{"compound": "Mn3VO6", "space_group": "P1", "method": "r²SCAN+U", "density ρ [g/cc]": 4.85}
{"compound": "LiBaAs", "space_group": "P63/mmc", "method": "r2SCAN", "density ρ [g/cc]": 4.44, "cohesive energy (E_coh) [eV per atom]": 3.35}
{"compound": "La2Pt3Si5", "space_group": "Ibam", "method": "r2SCAN", "density ρ [g/cc]": 9.22, "energy above the convex hull of competing phases [meV/atom]": -28, "cohesive energy (E_coh) [eV per atom]": 5.89, "N(EF) [per eV per atom]": 0.27}
{"compound": "Si4(NH3)H3NBr8", "space_group": "P1", "system": "ISPIN = 1", "method": "r²SCAN+D4", "density ρ [g/cc]": 2.57}
{"compound": "RbFe2O4", "space_group": "P6322", "method": "r²SCAN+U", "density ρ [g/cc]": 3.59, "energy above the convex hull of competing phases [meV/atom]": 117}
{"compound": "Rb4PdBr2", "space_group": "P4/mmm", "method": "r²SCAN+rVV10", "density ρ [g/cc]": 3.64, "cohesive energy (E_coh) [eV per atom]": 2.42, "N(EF) [per eV per atom]": 0.163}
{"compound": "K3P", "space_group": "P63cm", "method": "LAK", "density ρ [g/cc]": 1.80, "energy above the convex hull of competing phases [meV/atom]": -39}
{"compound": "BaAu2(CN)4", "space_group": "I4/mmm", "method": "r2SCAN", "density ρ [g/cc]": 4.84, "energy above the convex hull of competing phases [meV/atom]": 206, "cohesive energy (E_coh) [eV per atom]": 5.46}
{"compound": "Mn3Se4", "space_group": "Fd-3m", "method": "r²SCAN+rVV10", "density ρ [g/cc]": 5.22, "energy above the convex hull of competing phases [meV/atom]": 34, "cohesive energy (E_coh) [eV per atom]": 3.82, "N(EF) [per eV per atom]": 0.44}
{"compound": "FeOsCl8", "space_group": "Cmcm", "method": "r²SCAN+U+rVV10", "density ρ [g/cc]": 3.43, "energy above the convex hull of competing phases [meV/atom]": 45}
{"compound": "BaSrHf2N4", "space_group": "P4mm", "method": "r²SCAN+rVV10", "density ρ [g/cc]": 7.73, "energy above the convex hull of competing phases [meV/atom]": 14, "cohesive energy (E_coh) [eV per atom]": 6.24}
{"compound": "Cs2HgSnO4", "space_group": "I-4", "method": "r²SCAN+rVV10", "density ρ [g/cc]": 6.48, "energy above the convex hull of competing phases [meV/atom]": 84, "cohesive energy (E_coh) [eV per atom]": 3.55}
{"compound": "MnWO5", "space_group": "P-1", "method": "r²SCAN+U", "density ρ [g/cc]": 7.22}
{"compound": "KAl2H7", "space_group": "P4/mmm", "method": "PBEsol", "density ρ [g/cc]": 1.51}
{"compound": "Ta2Mn3Fe", "space_group": "P63/mmc", "method": "r2SCAN", "density ρ [g/cc]": 11.87, "energy above the convex hull of competing phases [meV/atom]": 13, "cohesive energy (E_coh) [eV per atom]": 5.13, "N(EF) [per eV per atom]": 0.72}
{"compound": "pyrolusite (MnO2)", "method": "r2SCAN", "density ρ [g/cc]": 5.25, "cohesive energy (E_coh) [eV per atom]": 4.98, "observed": "density = 5.026 g/cm³ (rutile), cohesive energy = 4.4716 eV per atom (tetragonal, 0 K)"}
{"compound": "alpha-Sr2CrO4", "space_group": "I4/mmm", "method": "r²SCAN+U", "density ρ [g/cc]": 5.29, "energy above the convex hull of competing phases [meV/atom]": 8}
{"compound": "NaTa2H7", "space_group": "Cmcm", "method": "PBE", "density ρ [g/cc]": 8.02, "energy above the convex hull of competing phases [meV/atom]": -59, "cohesive energy (E_coh) [eV per atom]": 3.48, "N(EF) [per eV per atom]": 0.19}
{"compound": "KCo2P2", "space_group": "I4/mmm", "method": "r2SCAN", "density ρ [g/cc]": 4.15, "energy above the convex hull of competing phases [meV/atom]": -85, "cohesive energy (E_coh) [eV per atom]": 4.00, "N(EF) [per eV per atom]": 0.34}
{"compound": "Tl2Hf3Se4Br6", "space_group": "P-3", "method": "r²SCAN+rVV10", "density ρ [g/cc]": 6.59, "energy above the convex hull of competing phases [meV/atom]": 7, "cohesive energy (E_coh) [eV per atom]": 4.39}
{"compound": "CaCdSi2O4(OH)4", "space_group": "P1", "method": "r2SCAN", "density ρ [g/cc]": 3.66, "energy above the convex hull of competing phases [meV/atom]": 27, "cohesive energy (E_coh) [eV per atom]": 4.91}
{"compound": "NiAs-type CrS", "space_group": "P63/mmc", "method": "r²SCAN+rVV10", "density ρ [g/cc]": 4.43, "cohesive energy (E_coh) [eV per atom]": 4.29, "N(EF) [per eV per atom]": 0.423, "observed": "density = 4.85 g/cm³ (hexagonal); CrS (phase not stated): cohesive energy = 824 kJ/mol (heats of formation)"}
{"compound": "NaMgBi", "space_group": "Pnma", "method": "r2SCAN", "density ρ [g/cc]": 5.08, "energy above the convex hull of competing phases [meV/atom]": 12, "cohesive energy (E_coh) [eV per atom]": 2.21}
{"compound": "AlSCl", "space_group": "P3m1", "method": "rev-vdW-DF2", "density ρ [g/cc]": 2.24, "energy above the convex hull of competing phases [meV/atom]": 24, "observed": "AlSCl (orthorhombic): density = 1.87 g/cm³"}